{"compound": "In3Ga2AlN6", "space_group": "P2", "system": "neutral N vacancy (next to 2 Ga and 2 In), 24-atom cell", "method": "DFT-HSE06", "remark": "doubtful", "calculated widest gap near the Fermi level [eV]": 1.750, "net spin moment of the cell [μB]": 0.500, "largest spin moment on one atom [μB]": 0.034}
{"compound": "Cu2ZnSnO4", "space_group": "C2/m", "system": "neutral Zn-on-Sn antisite, 32-atom cell", "method": "DD-RSH-CAM", "remark": "doubtful", "calculated widest gap near the Fermi level [eV]": 0.673, "calculated gap between filled and empty levels [eV]": 0.000}